Within r2SCAN+rVV10, Ga2Te2S (Imm2) is found to have a Bader partial charge averaged over Ga sites of 0.87 e, a Bader partial charge averaged over Te sites of -0.44 e and a Bader partial charge averaged over S sites of -0.87 e.
Within r2SCAN+rVV10, Ga₂HfF₆ (No. 164) is found to have a Bader partial charge averaged over Ga sites of 0.86 e, a Bader partial charge averaged over Hf sites of 2.93 e and a Bader partial charge averaged over F sites of -0.77 e.
SrNi₂RhGa₄ (No. 166) was studied in r²SCAN, where its Bader partial charge averaged over Sr sites equals 1.34 e, its Bader partial charge averaged over Ni sites equals -0.42 e, its Bader partial charge averaged over Rh sites equals -0.75 e and its Bader partial charge averaged over Ga sites equals 0.06 e.
C16H12N2O5 (P-1) was studied in r2SCAN+rVV10, where its Bader partial charge averaged over C sites equals 0.22 e, its Bader partial charge averaged over H sites equals 0.17 e, its Bader partial charge averaged over O sites equals -0.91 e and its Bader partial charge averaged over N sites equals -0.50 e.
BaNbSbO₆ (No. 163) was studied in r²SCAN, where its Bader partial charge averaged over Ba sites equals 1.72 e, its Bader partial charge averaged over Nb sites equals 2.87 e, its Bader partial charge averaged over Sb sites equals 3.06 e and its Bader partial charge averaged over O sites equals -1.27 e.
Within r2SCAN+U, Fe2B2O5 (P1) is found to have a Bader partial charge averaged over Fe sites of 1.51 e, a Bader partial charge averaged over B sites of 2.43 e and a Bader partial charge averaged over O sites of -1.57 e.
Within r²SCAN, Cs₄BaV₆O₁₈ (No. 161) is found to have a Bader partial charge averaged over Cs sites of 0.90 e, a Bader partial charge averaged over Ba sites of 1.69 e, a Bader partial charge averaged over V sites of 2.24 e and a Bader partial charge averaged over O sites of -1.04 e.
Within r²SCAN, La₂MgGa (No. 63) is found to have a Bader partial charge averaged over La sites of 0.90 e, a Bader partial charge averaged over Mg sites of 0.52 e and a Bader partial charge averaged over Ga sites of -2.32 e.
YCuSe₂ (No. 14) was studied in r²SCAN, where its Bader partial charge averaged over Y sites equals 1.95 e, its Bader partial charge averaged over Cu sites equals 0.33 e and its Bader partial charge averaged over Se sites equals -1.14 e.
Within r2SCAN+U, Sr2ZrVO6 (P-1) is found to have a Bader partial charge averaged over Sr sites of 1.62 e, a Bader partial charge averaged over Zr sites of 2.61 e, a Bader partial charge averaged over V sites of 2.25 e and a Bader partial charge averaged over O sites of -1.35 e.
Sr2Al3Ge (Pmm2) was studied in r²SCAN, where its Bader partial charge averaged over Sr sites equals 1.36 e, its Bader partial charge averaged over Al sites equals -0.15 e and its Bader partial charge averaged over Ge sites equals -2.28 e.
UIr₂ (No. 227) was studied in r²SCAN, where its Bader partial charge averaged over U sites equals 1.49 e and its Bader partial charge averaged over Ir sites equals -0.75 e.